Calculations on bismuthinite (Bi2S3) (6 GPa) with r2SCAN+D3(BJ) yield a maximum first-shell S–neighbour separation r_max of 2.896 angstrom and a volume change of -10.63 %.

With r²SCAN, we obtain for ordered Sn2ZnS1.5Se1.5 (C2/m, No. 12) (6 GPa) a maximum first-shell S–neighbour separation r_max of 2.845 angstrom and a volume change of -9.696 %.